First-principles data

W6Cr7 (R-3m), (10-11) surface, 8.2 Å film / GGA-PBE (remark: doubtful) / average nearest-neighbor distance: 2.440 Å / extent of the slab's atomic coordinates along the surface normal: 7.224 Å / shortest interatomic distance d_min: 2.220 Å
(100) orthorhombic InGaN2 surface (Pmn21, no. 31), 5.0 Å thick / GGA-PBEsol / average nearest-neighbor distance: 1.937 Å / extent of the slab's atomic coordinates along the surface normal: 3.604 Å / shortest interatomic distance d_min: 1.844 Å
(100) tetragonal HfNi2GaAs surface (I4mm, no. 107), 3.8 Å thick / GGA-PBE / average nearest-neighbor distance: 2.306 Å / extent of the slab's atomic coordinates along the surface normal: 4.190 Å / shortest interatomic distance d_min: 2.285 Å
(110) gamma-copper(I) bromide surface (F-43m, no. 216), 12.1 Å thick / GGA-PBE / average nearest-neighbor distance: 2.376 Å / extent of the slab's atomic coordinates along the surface normal: 11.90 Å / shortest interatomic distance d_min: 2.346 Å
Bi2Te3-type indium(III) telluride, 2D sheet, 2-layer slab / PBE+D3(BJ) / average nearest-neighbor distance: 2.937 Å / height difference Δz between the highest and lowest atoms: 16.32 Å / mean interlayer distance: 9.397 Å
W5Mo2 (Fmmm), (100) surface, 6.4 Å film / GGA-PBE / average nearest-neighbor distance: 2.552 Å / extent of the slab's atomic coordinates along the surface normal: 4.572 Å / shortest interatomic distance d_min: 2.512 Å
(010) monoclinic ScInN2 surface (C2/m, no. 12), 8.1 Å thick / GGA-PBEsol / average nearest-neighbor distance: 2.174 Å / extent of the slab's atomic coordinates along the surface normal: 6.493 Å / shortest interatomic distance d_min: 2.035 Å
orthorhombic Sn2SbS2I3 (Cmc21, no. 36), 2D sheet, layer number N = 1 / rev-vdW-DF2 / average nearest-neighbor distance: 2.759 Å / height difference Δz between the highest and lowest atoms: 8.133 Å / lattice parameter a: 4.218 Å / b: 16.02 Å
ScBiSb2Te6 (Pm), sheet, 1 layer / PBE+D3(BJ) / average nearest-neighbor distance: 2.955 Å / height difference Δz between the highest and lowest atoms: 7.392 Å / lattice parameter a: 4.218 Å / b: 7.370 Å
(0001) hcp copper surface, 4.2 Å thick / GGA-PBEsol / average nearest-neighbor distance: 2.491 Å / extent of the slab's atomic coordinates along the surface normal: 2.024 Å / shortest interatomic distance d_min: 2.491 Å
Pd2AuSn2 (P3m1), (11-20) surface, 4.4 Å film / GGA-PBEsol / average nearest-neighbor distance: 2.719 Å / extent of the slab's atomic coordinates along the surface normal: 2.555 Å / shortest interatomic distance d_min: 2.694 Å
(110) orthorhombic CoNiSi2 surface (Pmm2, no. 25), 4.4 Å thick / GGA-PBE / average nearest-neighbor distance: 2.305 Å / extent of the slab's atomic coordinates along the surface normal: 2.337 Å / shortest interatomic distance d_min: 2.264 Å
1T-titanium diselenide, 2D sheet, 3-layer slab / r²SCAN+D3(BJ) / average nearest-neighbor distance: 2.547 Å / height difference Δz between the highest and lowest atoms: 15.21 Å / mean interlayer distance: 6.077 Å
IrPdGe2 (Pmc21), (010) surface, 12.4 Å film / r²SCAN / average nearest-neighbor distance: 2.461 Å / extent of the slab's atomic coordinates along the surface normal: 11.25 Å / shortest interatomic distance d_min: 2.431 Å
CeRuPO (P4/nmm), (100) surface, 6.0 Å film / GGA-PBEsol / average nearest-neighbor distance: 2.254 Å / extent of the slab's atomic coordinates along the surface normal: 4.034 Å / shortest interatomic distance d_min: 2.219 Å
CaGe2 (P63mc), (10-10) surface, 6.9 Å film / GGA-PBEsol / average nearest-neighbor distance: 2.699 Å / extent of the slab's atomic coordinates along the surface normal: 8.312 Å / shortest interatomic distance d_min: 2.466 Å